DFT results

formula	space group	case	theory	remark	result
full-Heusler Co$_2$FeGe	-	-	r2SCAN	doubtful	spin polarization ratio near the Fermi energy 17.80 %
NNi$_2$W$_3$	P4$_1$32	oxygen replacing nitrogen (O$_{\mathrm{N}}$), 1 of 4 replaced	PBEsol	-	density of states within about 0.4 eV of the Fermi energy 0.527 states/eV per atom
Te$_4$Zr$_5$	I4/m	lutetium replacing zirconium (Lu$_{\mathrm{Zr}}$) (7-fold site), 1 of 15 replaced	r2SCAN	-	length of lattice vector a 10.89 Å; c-axis length 3.904 Å; average bond length at the dopant site (7 nearest neighbors) 3.046 Å; change in cell volume per atom 1.110 %
Sr2CaMgCu4P4	C2/m	-	PET-OMAD-S (machine-learned potential)	-	volume 18 Å³ per atom